Computed values

When Cl diffusion in bulk hcp Ru is calculated with DFT (r2SCAN) (remark: this method missed its lab check), the activation energy including any defect formation is 4.01 eV.

When Si diffusion in bulk Rh is calculated with RPBE (remark: the same calculation in r2SCAN missed its lab check), the activation energy including any defect formation is 2.62 eV.

When lattice diffusion of Nb in Cu is calculated with RPBE (remark: the same calculation in r2SCAN missed its lab check), the activation energy including any defect formation is 1.59 eV.